First-principles data

## L10 PtHg
PBEsol + Boltzmann transport with electron-phonon scattering results
remark: the same calculation in r2SCAN missed its lab check on Hall coefficients for a constant mean free path
ordinary Hall coefficient for B ∥ a and ω_cτ ≪ 1 at 295 K (R_H < 0 for electrons): -0.570 ×10⁻¹⁰ m³/C
ordinary weak-field Hall coefficient at 295 K with the field along the c axis (negative for electron-like carriers): 0.839 ×10⁻¹⁰ m³/C
direction-averaged ordinary low-field Hall coefficient R_H at 295 K (negative for electrons): -0.100 ×10⁻¹⁰ m³/C
phonon-limited Hall mobility at 295 K from direction-averaged transport coefficients: 2.5 cm²/(V s)

## amorphous In-Zn-O with In:Zn = 1:5, H atom (neighbours Zn at 1.69 Å (which has 4 O), Zn at 1.73 Å (3 O); nearest O at 2.31 and 2.50 Å) at interstitial H (charge 0; as H on metal; nearest metals Zn at 1.7 Å, Zn at 1.7 Å, Zn at 2.4 Å, Zn at 2.7 Å and Zn at 2.8 Å)
LAK on r²SCAN geometries results
remark: a learned potential made the glass; this form is never the stable one in HSE06
integrated s spin density within the atom's PAW sphere: 0.135 electrons

## nickel monosilicide (Pnma, no. 62), cleavage along the (100) plane, MnP-type structure, axes b < a < c, cut between atomic planes 0.87 Å apart, with Ni outermost on one side and Si on the other
r2SCAN results
remark: not checked against measurements; r2SCAN probably overstates the clean faces' magnetism
relaxed W_sep (1×1 cell, total for the two surfaces): 4.65 J/m^2

## the reaction SiClI3* → SiClI2* + I* on Si-terminated TaSi2(10-12)
RPBE//rev-vdW-DF2 results
remark: the reactant is unbound in this method, so this means little
intrinsic activation energy of the surface step, from the adsorbed reactant: 0.12 eV

## gas-phase ion-pair formation e⁻ + TiF4(NCMe) → TiF4⁻ + MeCN⁺ + e⁻, NCMe: acetonitrile
ωB97M-V//ωB97X-D3(BJ) results
remark: not checked against measurements
0 K thermochemical threshold energy: 10.62 eV

## MgCp2 adsorbed on hydroxylated monoclinic HfO2(-111), with 2.3 terminal OH and 2.3 bridging OH per nm², 0.76 intact molecules per nm²
r²SCAN+rVV10 results
remark: partly dissociated, with a bond stretched by over 18%
net atoms-in-molecules (Bader) charge on the adsorbate: 0.21 e
adsorption-induced vacuum level shift: 0.13 eV

## N2H4* + Cl* → NH2NH* + HCl* step on the (110) surface of Mo
optB88-vdW//rev-vdW-DF2 results
remark: not checked against measurements
ΔE_rxn (species adsorbed separately): 1.22 eV

## NO adsorbed on bare Ru(0001), coverage 0.99 per nm², intact
r²SCAN+rVV10 results
remark: this method missed its lab check
adsorption energy, negative when adsorption is favourable: -2.87 eV

## MoO2(HBr)(NH2)Br* → MoO2(NH2)Br* + HBr* on the Mo/N-terminated β-Mo2N(001) surface
harmonic transition-state theory on RPBE//rev-vdW-DF2 results
remark: the barrier may be far too high, as the path may not begin at the reactant's lowest pose; no saddle, as the path falls straight to the products
log10 k_fwd (s⁻¹) at 200 °C: -19.1
log10 k_fwd (s⁻¹) at 300 °C: -13.6
log10 k_fwd (s⁻¹) at 400 °C: -9.8
300 °C reverse rate constant per site at unit coverages, log10(k/s⁻¹): -13.7

## amorphous Al2O3 with 7.2 OH per nm², reaction OH* + Si(nBu)(OH)3 → C4H11O3Si* + H2O (Si(nBu)(OH)3 = butyltrihydroxysilane), 1.11 nm² cell
r²SCAN+rVV10 results
remark: this method missed its lab check on barriers; one patch of a glass that a learned potential made; the slab has a lower form
ΔE‡ (from the adsorbed state): 0.55 eV
transition-state energy referenced to the reactants at infinite separation: -1.50 eV

## aluminium nitride (P63mc, no. 186), (10-10) inversion domain boundary with the IDB* structure, n = 2×10²⁰ cm⁻³
r2SCAN results
expansion normal to the fault plane: 0.029 angstrom

## non-crystalline In–Ga–Zn oxide with [In]:[Ga]:[Zn] = 2:1:1, O atom (bonded to 2 In, 1 Ga and 1 Zn; 3.82 Å from the defect) at an O vacancy holding two H (charge 0; as two H on metals; the missing O was bonded to 2 In and 2 Zn; nearest metals Zn at 2.0 Å, In at 2.1 Å, In at 2.2 Å, Zn at 2.5 Å and Zn at 3.4 Å)
r2SCAN results
remark: not checked against measurements; a learned potential made the glass; with the core hole its sign may differ
ΔE_B(O 1s, initial state) with respect to the pristine-film O average: 0.53 eV
O 1s BE shift (initial state only, same atom, defective minus pristine): -0.24 eV

## 4H-carborundum, W_i center, net spin moment: 1 μB for charge +3, 0 μB for charge +2
HISS + one-dimensional multiphonon theory with HSE06 coupling results
remark: the repulsion is overstated; depends on where the coupling is taken; such values missed their lab check badly, and real capture can be far faster
direct nonradiative multiphonon hole capture cross section at T = 300 K, initial charge state +2: 3e-21 cm²

## an O vacancy near the interface of SiO2 on Si0.75Ge0.25(001) strained to Si, 2.0 Å into the amorphous SiO2 from interface 1, total charge 0, reaction: Si-Si + H2 → Si-H + H-Si
r²SCAN + harmonic transition-state theory results
remark: one path at one site in one model; may include a change elsewhere in the stack; only H's modes are counted; no tunnelling; not checked against measurements
hydrogen/deuterium rate ratio of the back reaction at 125 °C: 2.7
hydrogen/deuterium rate ratio of the back reaction at 400 °C: 1.9

## germanium, N_Ge-V_Ge complex, net spin moment: 1 μB for charge 0, 0 μB for charge -1
HSE06 results
remark: the spin is unsure; depends on the cell's size; such energies were too low in their lab check
vertical emission energy for radiative electron capture at charge state 0: 0.47 eV
vertical photoionisation energy for electron release from charge state -1: 0.74 eV
vertical PL energy, valence band hole captured by the defect at q = -1: 0.06 eV
vertical photoionisation energy for hole release from charge state 0: 0.32 eV

## a (001) superlattice of rutile TiO2 and SiO2, 3 and 3 cation planes in turn, stress-free, space group Amm2, the ideal rutile cell's axes a ≤ b
LDA results
remark: the same calculation in PBEsol on the r2SCAN+rVV10 structure missed its lab check
electronic contribution to the permittivity along a: 5.39
ion-clamped dielectric constant along b: 5.39
clamped-ion dielectric constant in the c direction: 5.87

## zinc monoxide, P_Zn center, lowest-energy configuration for each charge state
HSE06 results
remark: not checked against measurements
minimum principal component of the elastic dipole tensor, charge state +3, Fermi level at the valence band maximum (positive for expansion): 8.3 eV
middle of the three eigenvalues of the elastic dipole P, charge state q = +3, Fermi level pinned at the VBM, P > 0 for expansion: 11.6 eV
largest principal elastic dipole component, q = +3, Fermi level referenced to and set at the VBM (positive sign for lattice dilation): 11.6 eV

## amorphous InGaZnO4 of low density (4.75 g/cm³), O vacancy (charge +1; the missing O was bonded to 3 In and 1 Ga; nearest metals In at 2.3 Å, Ga at 2.3 Å, In at 2.4 Å, In at 2.5 Å and In at 3.6 Å)
HSE06 results
remark: not checked against measurements; a learned potential made the glass
energy relative to the average of the two neighboring charge states (positive if this form is never stable): 1.62 eV

## 3R-moly disulfide, Sb_S center, site 3a, first coordination shell 3 × Mo, average site–Mo distance 2.40 Å
DD-RSH-CAM results
remark: this method missed its lab check
highest stable defect charge state: 0.00 e
lowest stable defect charge state: -1 e

## β-Si3N4(0001) slab whose surface carries 6.0 F atoms and 6.0 NH species per nm², ligand transfer F* + BCl3 → Cl* + BFCl2, which hands Cl to a top Si atom (originally bonded to 3 N and 1 F), surface area of 1.50 nm² per cell
rev-vdW-DF2//r²SCAN+rVV10 results
remark: not checked against measurements
initial-state adsorption energy E_ads (negative values indicate binding): -0.31 eV
ΔE_r from isolated reactants to desorbed products: 0.03 eV
energy of the adsorbed product state with respect to the separated reactants: -0.18 eV
energy of the desorbed gaseous product relative to its adsorbed state: 0.21 eV

## the reaction SiBrN(CH3)2* → SiN(CH3)2* + Br* on Si-terminated tetragonal WSi2(112)
r²SCAN+rVV10//rev-vdW-DF2 results
remark: not checked against measurements
ΔE_rxn (species adsorbed separately): -0.10 eV

## pentamolybdenum trisilicide (I4/mcm, no. 140), (110) face, outer planes as cut: Mo2/Mo2Si2/Mo2/Si at depths of 0.0/1.4/2.7/3.6 Å, axes: 9.7 × 9.7 × 4.9 Å
optB88-vdW//rev-vdW-DF2 results
remark: not checked against measurements
E_vac − E_F: 4.07 eV

## Si3N4/Si(111) interface with a nearby nitrogen vacancy, 2.9 Å into the amorphous Si3N4 from interface 2, site bonded to 3 Si, E_F at the VBM of Si, vs. N2 molecules
r2SCAN results
remark: one site in one model; includes a wider rearrangement of the stack; not checked against measurements
formation energy of the -1 charge state: 2.36 eV

## dihafnium silicide (I4/mcm, no. 140), Si–vacancy pair on the Hf sublattice
r2SCAN results
remark: this method missed its lab check on diffusion in compounds
defect formation energy (effective), E_f^eff, for the on-stoichiometry crystal at 300 °C: 5.96 eV